Q: What does HSE06 give for a (101̄0) slab of quartz-type BAsO₄ in P3₁21, #152 (terminated by O over half a plane of O, B (out of BAs), As (out of BAs), half a plane of O, O and O, from the bulk band edges)?
A: The ionization potential is 10.73 eV.

Q: What does r²SCAN+rVV10 give for a (102) slab of Ba₃BAsS₇ in Pnma, #62 (terminated by 2 S over Ba₂S₂, from the bulk band edges)?
A: The ionization potential is 5.06 eV.

Task: estimate the r²SCAN+rVV10 result for a (101) slab of ordered AgGa₀.₅Al₀.₅Se₂ in I4̄, #82 (terminated by Se over Ga, from the bulk band edges).
Answer: ionization potential 5.87 eV

Task: estimate the HSE06 result for a (210) slab of rock-salt SrTe in Fm3̄m, #225 (terminated by SrTe over SrTe, from the bulk band edges).
Answer: ionization potential 4.93 eV

Task: estimate the HSE06 result for the (31-1) surface of Zn2MnPd2O8 in C2/m (ending in O over O and PdO, from the bulk band edges).
Answer: ionization potential 7.72 eV

Task: estimate the HSE06 result for a (112̄0) slab of Sr₃IrO₆ in R3̄, #148 (terminated by SrO (out of SrO₂) over SrO₂, 2 O, 2 Ir, 2 O, SrO₂, SrO₂ and 2 Sr, from the bulk band edges).
Answer: ionization potential 5.19 eV

Task: estimate the r²SCAN+rVV10 result for a (011) slab of AgGaTeSe in I2₁2₁2₁, #24 (terminated by Ag over Te, from the bulk band edges).
Answer: ionization potential 5.24 eV

Task: estimate the HSE06 result for a (001) slab of Ba₃Sr₄O₇ in Immm, #71 (terminated by half a plane of BaO over SrO, from the bulk band edges).
Answer: ionization potential 3.75 eV

Task: estimate the r2SCAN result for a (101̄1) slab of delafossite AgRhO₂ in R3̄m, #166 (terminated by half a plane of Ag over O, from the bulk band edges).
Answer: ionization potential 5.58 eV

Task: estimate the r²SCAN+rVV10 result for the (101) surface of Al2BiAs in I-42d (ending in half a plane of Al over Bi, from the bulk band edges).
Answer: ionization potential 5.19 eV

Task: estimate the HSE06 result for the (11-1) surface of AgInTeS in Cc (ending in Ag over S, from the bulk band edges).
Answer: ionization potential 5.98 eV

Task: estimate the HSE06 result for a (010) slab of Rb₂LiLa(BO₃)₂ in P2₁/c, #14 (terminated by 2 O over B, from the bulk band edges).
Answer: ionization potential 6.40 eV

Task: estimate the HSE06 result for a (110) slab of Sc₃MoO₇ in C222₁, #20 (terminated by O over 2 O and 2 Sc, from the bulk band edges).
Answer: ionization potential 5.77 eV

Task: estimate the HSE06 result for a (100) slab of LiSCN in Pnma, #62 (terminated by S over C, from the bulk band edges).
Answer: ionization potential 6.49 eV

Q: What does r2SCAN give for a (010) slab of LiZn(CO₃)(OH) in Pmn2₁, #31 (terminated by O over Zn, from the bulk band edges)?
A: The ionization potential is 7.14 eV.

Task: estimate the r²SCAN+U result for a (112̄0) slab of HfV₂MoO₆ in R3, #146 (terminated by O over O, O and HfV₂Mo, from the bulk band edges).
Answer: ionization potential 4.62 eV

Q: What does r²SCAN+rVV10 give for the (011) surface of Sn(SCN)F in Pnma (ending in S over C, from the bulk band edges)?
A: The ionization potential is 5.99 eV.

Task: estimate the HSE06 result for a (011̄2) slab of delafossite CuRhO₂ in R3̄m, #166 (terminated by O over CuRh, from the bulk band edges).
Answer: ionization potential 5.61 eV

Q: What does HSE06 give for a (001) slab of CrNbF₆ in I4/mmm, #139 (terminated by F over CrNbF₄, from the bulk band edges)?
A: The ionization potential is 6.09 eV.

Task: estimate the r²SCAN+U result for a (100) slab of usovite-type Ba₂CaCoV₂F₁₄ (terminated by half a plane of F over Ba, from the bulk band edges).
Answer: ionization potential 4.89 eV

Task: estimate the HSE06 result for a (112) slab of BaSr₂AlO₄F in I4/mcm, #140 (terminated by half a plane of Al₂F₂ over O, from the bulk band edges).
Answer: ionization potential 5.66 eV

Task: estimate the HSE06 result for a (001) slab of BiRuO₅ in P1, #1 (terminated by O over O and O, from the bulk band edges).
Answer: ionization potential 7.86 eV

Task: estimate the r2SCAN result for a (101̄) slab of SrZnV₂O₇ in P2₁/c, #14 (terminated by O over ZnO and VO, from the bulk band edges).
Answer: ionization potential 7.45 eV

Task: estimate the r²SCAN+rVV10 result for a (112̄0) slab of Tl₂Pb(SeO₄)₂ in R3̄m, #166 (terminated by 2 O over Tl₂PbSe₂O₄, from the bulk band edges).
Answer: ionization potential 7.18 eV

Q: What does HSE06 give for the (010) surface of Tl2Au2P2Se6 in C2/m (ending in 2 Se (out of AuSe2) over Au (out of AuSe2) and Tl2P2Se2, from the bulk band edges)?
A: The ionization potential is 5.80 eV.

Q: What does HSE06 give for a (111) slab of vacancy-ordered double perovskite Rb₂TiBr₆ (terminated by RbBr₃ over Ti, from the bulk band edges)?
A: The ionization potential is 6.74 eV.

Task: estimate the r²SCAN+rVV10 result for a (100) slab of Mn₃Sb₄(N₂H₄)₂(OH)₂S₈ in P1̄, #2 (terminated by SbH₂S over H, from the bulk band edges).
Answer: ionization potential 4.43 eV

Q: What does r²SCAN+U give for the (041) surface of Sr3Fe2O5 in Cmmm (ending in half a plane of O over SrO, from the bulk band edges)?
A: The ionization potential is 3.51 eV.

Task: estimate the r2SCAN result for a (101̄1) slab of ScAlTeO₆ in P3̄1c, #163 (terminated by half a plane of ScO₂ over Al, from the bulk band edges).
Answer: ionization potential 7.10 eV

Q: What does r²SCAN+rVV10 give for a (100) slab of olivine-type Ca₂SiSe₄ (terminated by Ca over 2 Se, from the bulk band edges)?
A: The ionization potential is 6.57 eV.

Q: What does r2SCAN give for a (001) slab of sillimanite-type LiZn(SO₄)F (terminated by 2 O over Zn, from the bulk band edges)?
A: The ionization potential is 7.64 eV.

Task: estimate the HSE06 result for a (131) slab of ZnTa₂O₆ in Pbcn, #60 (terminated by 2 O over O, from the bulk band edges).
Answer: ionization potential 8.74 eV